Calculated properties

We ran r²SCAN+rVV10 on the (10-2) face of BiGe3Te6 (space group No. 11) (remark: perhaps lowered by a distortion) and found that its specific surface energy is 0.25 J/m2.

When the (100) face of CsB3O5 (space group No. 19) is calculated with DFT (r2SCAN) (remark: perhaps lowered by a distortion), the specific surface energy is 0.47 J/m2.